Calculated properties

Task: estimate the rev-vdW-DF2 result for a two-dimensional crystal of monoclinic In2Sb4Te9 in Cm (1 layer).
Answer: m_e* 0.51 m₀

Q: What does PET-OMat-S (machine-learned potential) give for rhombohedral Ga4Co3 in R-3m?
A: The frequency of the lowest Γ-point optical mode (negative values denote imaginary frequencies) is 105.8 cm^-1.

Q: What does vdW-DF give for a (010) slab of orthorhombic PdV4 in Fmmm (4.2 Å film)?
A: The work function Φ is 4.28 eV.

Q: What does LDA give for the (100) surface of PdAu2Zn6 in C2/m (4.2 Å film)?
A: The calculated band gap is 0.00 eV.